r2SCAN+rVV10 run on Ba₂Bi₆O₈Se₃ (113) surface [P4̄m2] finished: surface energy σ = 0.58 J/m^2
HSE06 hybrid DFT run on KHg₂NbMo₂Te₂Se₄ [Cm] finished: calculated electronic band gap = 1.01 eV
r2SCAN meta-GGA run on Ge2TeI2 [R-3m] finished: density ρ = 5.27 g/cm3, energy relative to competing phases = 43 meV per atom, E_coh per atom = 2.68 eV/atom
r2SCAN meta-GGA run on Fe3Pt [Immm], (012) surface finished: workfunction = 4.08 eV
r2SCAN+rVV10 run on scheelite-type NaIO4 [I41/a] finished: magnetization M = 0.00 μB/atom
r2SCAN meta-GGA run on eta-AuSn4 [Ccce] finished: shear elastic modulus = 16 GPa, E-modulus = 45 GPa; vs experiment: AuSn4 (Aea2): Young's modulus = 71.1 GPa (bulk specimen, resonance)
r2SCAN's bands fitted to HSE06's (with spin-orbit coupling) run on Lu₄C₃ [I4̄3d], temperature: 600, bands: hse06, carriers: electrons, doping: 19 finished: HSE06+SOC band gap of the bands used = 1.13 eV
r2SCAN meta-GGA run on ScHfCu₂ [Fm3̄m] finished: density ρ = 8.66 g/cm3, energy relative to competing phases = 61 meV per atom, E_coh per atom = 4.71 eV/atom, D(E_F) = 0.81 per eV per atom
r2SCAN meta-GGA run on BiVTeO₆ [P2₁2₁2] finished: V/N = 16.0 Å3/atom
r2SCAN meta-GGA run on Ta3O5F4 [P21] finished: formation enthalpy = -3.25 eV/atom
the Bethe-Salpeter equation for an X-ray absorption spectrum (on r2SCAN's bands) run on NOF₃ [R3m] finished: X-ray absorption cross section at the first maximum of the fluorine K edge from the Bethe–Salpeter equation = 4.49 Mb
r2SCAN+rVV10 run on Mg₂IrAuSb₂ [P4̄m2] finished: calculated electronic band gap = 0.00 eV
r2SCAN meta-GGA run on Ac₄AsS₃ [Cmmm] finished: formation enthalpy = -2.19 eV/atom
r2SCAN meta-GGA run on Al₂CTe [Pna2₁] finished: hydrostatic piezoelectric strain constant = 0.2 pC/N, minimum principal converse piezoelectric coefficient d with the field along the polar axis = -1.0 pC/N, highest piezoelectric charge constant in shear = 2.2 pC/N, k²_max (thickness-shear mode) = 0.0 %
HSE06 hybrid DFT run on X2-Sc₂SiO₅ finished: calculated electronic band gap = 6.43 eV
strained cells' stresses (r2SCAN+rVV10) run on MgAs₂Te₂Se₂ [Pnma] finished: longitudinal elastic modulus (AMSET input) = 41 GPa